* Ti2NiAu (P4mm), +2.4% biaxial strain in the (100) plane: PBEsol density of states N(E) averaged over approximately EF ± 0.2 eV 0.770 states/eV per atom, Fermi-surface average of vF 2.872 10⁵ m/s, strain energy Es 9.236 meV/atom, mean in-plane stress (negative in compression) 4.114 GPa
* IrRuCu2Al4 (P3m1): AM05 density of states N(E) averaged over approximately EF ± 0.2 eV 0.451 states/eV per atom
* GaZnPdRh (P4mm, no. 99): BEEF-vdW density of states N(E) averaged over approximately EF ± 0.2 eV 0.374 states/eV per atom, Fermi-surface average of vF 5.360 10⁵ m/s, unscreened plasma energy averaged over polarisation directions 5.094 eV, basal-plane Drude plasma energy ħω_p 5.390 eV, ρ × λ (directional average) 13.78 10⁻¹⁶ Ω m², ρλ figure of merit for basal-plane transport 11.92 10⁻¹⁶ Ω m²
* Al3Co2Ir (Cmmm, no. 65): LDA density of states N(E) averaged over approximately EF ± 0.2 eV 0.451 states/eV per atom
* Co2CaO6 (P-31m, no. 162), uniaxially strained by +0.75% along [11-20]: HSE06 (remark: doubtful: the cells may be in different spin or electronic states, so their differences needn't come from the stated change) density of states N(E) averaged over approximately EF ± 0.2 eV 0.112 states/eV per atom, highest spin magnetic moment among all atomic sites 0.913 μ_B, strain energy Es -1.121 meV/atom, σ (uniaxial, tension positive) 1.169 GPa
* Zn2AgGa (P4/mmm): LDA density of states N(E) averaged over approximately EF ± 0.2 eV 0.309 states/eV per atom
* MoSi2-type Au2Al (I4/mmm), -0.8% uniaxial strain along [110]: r2SCAN+D3(BJ)-ATM density of states N(E) averaged over approximately EF ± 0.2 eV 0.221 states/eV per atom, Fermi-surface average of vF 12.32 10⁵ m/s, strain energy Es 0.384 meV/atom, σ (uniaxial, tension positive) -0.955 GPa
* ZrZnGa2 (P4/mmm): OFR2 density of states N(E) averaged over approximately EF ± 0.2 eV 0.232 states/eV per atom, Fermi-surface average of vF 9.298 10⁵ m/s
* In2Zn2NiPdZr2 (P-4m2, no. 115): HSE06 density of states N(E) averaged over approximately EF ± 0.2 eV 0.294 states/eV per atom
* AlYSi2 (P-3m1, no. 164): HSE06 (remark: doubtful) density of states N(E) averaged over approximately EF ± 0.2 eV 0.275 states/eV per atom
* TiHfSe2Te2 (P2/m, no. 10), uniaxially strained by +2% along [010]: r2SCAN+D3(BJ) density of states N(E) averaged over approximately EF ± 0.2 eV 0.208 states/eV per atom, strain energy Es 1.881 meV/atom, σ (uniaxial, tension positive) 1.408 GPa
* NbMoSe3Te (P3m1), -3% biaxial strain in the (0001) plane, other dimensions held: rVV10 density of states N(E) averaged over approximately EF ± 0.2 eV 0.583 states/eV per atom, strain energy Es 23.95 meV/atom, mean in-plane stress (negative in compression) -5.825 GPa
* Y2AsTe (R-3m, no. 166): r2SCAN-L density of states N(E) averaged over approximately EF ± 0.2 eV 0.392 states/eV per atom, Fermi-surface average of vF 5.853 10⁵ m/s
* Pd3TeS3Se2 (Cm, no. 8): HSE06 (remark: doubtful: the average over energy may be far from the value at the Fermi level itself, and can even change the other way) density of states N(E) averaged over approximately EF ± 0.2 eV 0.268 states/eV per atom
* Ti2VSiC4 (P3m1, no. 156), uniaxially strained by -1% along [11-20]: PBEsol density of states N(E) averaged over approximately EF ± 0.2 eV 0.350 states/eV per atom, strain energy Es 0.848 meV/atom, σ (uniaxial, tension positive) -2.326 GPa
* ZnNiY2Si2 (Pmm2, no. 25), P = 2.5 GPa: r2SCAN+rVV10 density of states N(E) averaged over approximately EF ± 0.2 eV 0.536 states/eV per atom